Within r²SCAN, cubic Au-Mn-Al compound Au₂MnAl (space group Fm3̄m) is found to have a net spin moment of 1.03 Bohr magnetons per atom. As measured, it has a saturation moment per atom of 0.775 μB.

Within r²SCAN, Ba2CuFeO6 (space group P4/mmm) is found to have a maximum local magnetic moment of 2.68 μ_B, a magnetization of 0.35 T, an absolute DOS spin polarization at E_F of 56 % and a magnetic energy difference ΔE = E_other − E_FM (lowest-energy other order) of 8.2 meV per magnetic atom.